DFT results

Compound; Case; Method; Remark; Zinc-nitrogen distance in the activated complex (bond being broken) [Å]; Transition-state net Bader charge of the adsorbate [e]; ZPE(TS) − ZPE(reactant state) [eV]
reaction Zn(iPr-amd)* → Zn* + iPr-amd* on Cu(111); iPr-amd: N,N'-diisopropylacetamidinate; rev-vdW-DF2; the saddle has no imaginary mode on a rigid slab; 2.73; -0.24; 0.01